DFT results

| crystal | space group | system | theory | remark | surface energy [J/m2] |
|---|---|---|---|---|---|
| Th$_{2}$Ge | I4/mcm, tetragonal | (310) surface plane | DFT-r2SCAN | - | 1.50 |
| fresnoite (Ba$_{2}$TiSi$_{2}$O$_{8}$) | - | (101) surface plane | DFT-r2SCAN | may be polar | 1.22 |
| Y$_{2}$Mo$_{3}$Ge$_{4}$ | P2$_{1}$/c, monoclinic | (011) surface plane | DFT-r2SCAN | - | 1.63 |
| Na$_{2}$MgSiO$_{4}$ | Pc, monoclinic | (010) surface plane | DFT-r2SCAN | - | 0.89 |
| LiBeAs | F$\bar{4}$3m, cubic | (110) surface plane | DFT-r2SCAN | - | 0.52 |
| Th$_{3}$In$_{2}$C | P4$_{1}$32, cubic | (211) surface plane | DFT-r2SCAN | - | 1.07 |
| V$_{13}$Re$_{2}$ | P$\bar{1}$, triclinic | (320) surface plane | DFT-r2SCAN | - | 2.87 |
| monoclinic nitrogen tetroxide | - | (010) surface plane | r²SCAN+rVV10 | - | 0.16 |